With r2SCAN+rVV10 with HSE06 band edges, we obtain for Fm-3m Pt(110) on F-43m LiZnN(110) (remark: this method failed a lab check: a barrier's change between two metals on one substrate) an electron barrier of 0.949 eV and a hole barrier of 0.950 eV. With r2SCAN+rVV10 with HSE06 band edges, we obtain for the body-centered cubic Li (110)/orthorhombic Sr<sub>3</sub>GeO (100) interface (remark: this method failed a lab check: a barrier's change between two metals on one substrate) an electron barrier of 0.374 eV and a hole barrier of 0.284 eV. Calculations on the 3C-Ag (100)/half-Heusler ZrCoBi (100) interface with r2SCAN+rVV10 with HSE06 band edges (remark: this method failed a lab check: a barrier's change between two metals on one substrate) yield an electron barrier of 0.605 eV and a hole barrier of 0.690 eV. With r2SCAN+rVV10 with HSE06 band edges, we obtain for the hexagonal AlB<sub>2</sub> (10-12)/orthorhombic As<sub>2</sub>O<sub>5</sub> (100) interface (remark: this method failed a lab check: a barrier's change between two metals on one substrate) an electron barrier of 0.0568 eV and a hole barrier of 3.73 eV. With r2SCAN+rVV10 with HSE06 band edges, we obtain for P6/mmm YSi2(11-20) on P-4m2 CdZnTe2(100) [zincblende (110)], fit 3 (remark: this method failed a lab check: a barrier's change between two metals on one substrate) an electron barrier of 0.790 eV and a hole barrier of 0.739 eV. Calculations on the cubic RuAl (100)/orthorhombic LaOS (201) interface with r2SCAN+rVV10 with HSE06 band edges (remark: this method failed a lab check: a barrier's change between two metals on one substrate) yield an electron barrier of 0.901 eV and a hole barrier of 1.61 eV. With r2SCAN+rVV10 with HSE06 band edges, we obtain for a Re (0001) contact to 1L-HfSe<sub>2</sub> (remark: this method failed a lab check: a barrier's change between two contacts, against spectra) an electron barrier of 0.216 eV and a hole barrier of 0.920 eV. Calculations on P63/mmc Zr(10-11) on F-43m InAs(110), fit 2 with r2SCAN+rVV10 with HSE06 band edges (remark: this method failed a lab check: a barrier's change between two metals on one substrate) yield an electron barrier of -0.395 eV and a hole barrier of 0.686 eV. Calculations on Ge (100) covered by Ir with r2SCAN with HSE06 band edges yield an electron barrier of 0.749 eV and a hole barrier of -0.0959 eV. In experiments on Ir on Ge, the Schottky barrier for electrons is 0.42 eV (300 K, n-type; average where reported values spread). Calculations on a Fe (110) contact to 1L-SnO with r2SCAN+rVV10 with HSE06 band edges (remark: this method failed a lab check: a barrier's change between two contacts, against spectra) yield an electron barrier of 1.63 eV and a hole barrier of 2.36 eV. With r2SCAN+rVV10 with HSE06 band edges, we obtain for a Ru (0001) contact to 1L-α-In<sub>2</sub>Se<sub>3</sub> (tetrahedral In down) (remark: the sheet didn't stay whole; this method failed a lab check: a barrier's change between two contacts, against spectra) an electron barrier of -0.0253 eV and a hole barrier of 1.56 eV. With r2SCAN+rVV10 with HSE06 band edges, we obtain for Pmmn CuTe(001) on Imma Zn2SnO4(001) [spinel (100)] (remark: this method failed a lab check: a barrier's change between two metals on one substrate) an electron barrier of 1.11 eV and a hole barrier of 1.71 eV.